Simulation summary

HSE06 run on Ca2Pd3Ga [R-3m], neutral palladium vacancy defect (Vac_Pd), 24-site supercell finished: electronic density of states near the Fermi level (within about 0.4 eV) = 0.342 states/eV per atom
PBEsol run on PdAg3 [Pmmn], (100) surface, 11.6 Å film finished: work function φ = 4.75 eV
TASK run on CuBC4N4 [P-43m], Al substituting for Cu, 1 in 4 finished: total spin moment per cell = 1.998 Bohr magnetons, largest atomic spin magnetic moment = 0.173 Bohr magnetons
HSE06 run on ordered In0.25Al0.75As0.25Sb0.75 [Amm2], neutral arsenic-on-indium antisite defect (As_In), vs. pure elements, 32 atoms/cell (remark: doubtful: it includes the strain energy of another functional's geometry) finished: defect formation enthalpy ΔH_f = 1.86 eV
HISS run on Sc4GeCBi [P2_1/m], neutral native germanium interstitial (Ge_i), 28-site supercell finished: electronic density of states near the Fermi level (within about 0.4 eV) = 0.323 states/eV per atom
PBEsol run on CaCr2B6 [Immm] finished: electronic density of states near the Fermi level (within about 0.4 eV) = 0.427 states/eV per atom
HSE06 run on Nb2CN [Cmc2_1], (110) slab, film thickness 8.2 Å finished: electronic density of states near the Fermi level (within about 0.2 eV) = 0.280 states/eV per atom
B1WC run on Ag2HgSiSe2Te2 [C2], mercury-site aluminum (Al_Hg), substitution level 1/4 finished: calculated widest DOS gap near the Fermi level E_F = 0.317 eV, calculated E_gap (HOMO-LUMO) = 0.000 eV